With PET-OMat-S (machine-learned potential), we obtain for CoRh4Ni2Cu [P4mm, no. 99] (remark: without LO-TO splitting) an ω_max(Γ) of 256 cm-1.
With PET-OMat-S (machine-learned potential), we obtain for Ti8Re [I4/mmm, no. 139] a lowest zone-center optical phonon frequency (negative if imaginary) of -93.37 cm-1.
Calculations on Na2MnTeO6 [R3] (spins alternating (10-11) planes) with r2SCAN meta-GGA yield a calculated density of 4.532 g cm⁻³ and a mean nearest-neighbour (NN) spacing of 1.984 Å.
With PET-OMat-S (machine-learned potential), we obtain for Ti3Co5Al2 [P4/mmm] a ΔHf of -0.51 eV atom⁻¹.